MACE-MPA-0 (machine-learned potential) run on intermetallic W2RuPt in Pmmm finished: mean atomic volume = 15.4 Å³ per atom
Stillinger-Weber (force field) run on CdHgSTe in P3m1 finished: mean atomic volume = 29.0 Å³ per atom
MACE-MPA-0+D3(BJ) (machine-learned potential) run on SrBi2O4 (strontium bismuth oxide) in C2/m, -2% biaxial strain in the (100) plane finished: mean atomic volume = 17.8 Å³ per atom
PET-OMat-S (machine-learned potential) run on Ag2MgSnSe2Te2 in C2 finished: mean atomic volume = 31.2 Å³ per atom
HSE06 hybrid DFT run on Si3GeC2 in Cmc21, -0.5% uniaxial strain along [100] finished: mean atomic volume = 13.1 Å³ per atom
DFT-LDA run on CSe2 in Cmce finished: mean atomic volume = 24.1 Å³ per atom
DFT (PBEsol) run on LiMgLa2Ru2Si4 in C222 finished: mean atomic volume = 17.9 Å³ per atom
SevenNet-l3i5 (machine-learned potential) run on intermetallic NbCoNiAl in F-43m, -0.5% biaxial strain in the (001) plane finished: mean atomic volume = 13.3 Å³ per atom